First-principles data

Crystal, System, Theory, Remark, Harm. freq. [1/cm]
low-cristobalite SiO2(101) (single-silanol coverage: 4.9 nm⁻²), "gain peak (mostly the antisymmetric deformation of CH3 bonded to O) in the infrared difference spectrum (after less before, reacting groups only, field normal to the surface, 20 cm-1 line width) of the step O-H* + Si(nPr)(OMe)3 → O-Si(OMe)3* + C3H8, 1.6 nm² cell", r2SCAN+rVV10, such values missed their lab check in r2SCAN+rVV10; the product may have lower forms, 1483